DFT results

At the PBE level, MgHg3Ge2Se8 [C2] shows a mean separation ⟨d⟩ between mercury and its 4 closest neighbors of 2.725 Å and a mean separation ⟨d⟩ between magnesium and its 4 closest neighbors of 2.622 Å.
At the PBEsol level, CdHgGa2Al2Te8 [#5] shows a mean separation ⟨d⟩ between mercury and its 4 closest neighbors of 2.816 Å and a mean separation ⟨d⟩ between cadmium and its 4 closest neighbors of 2.802 Å.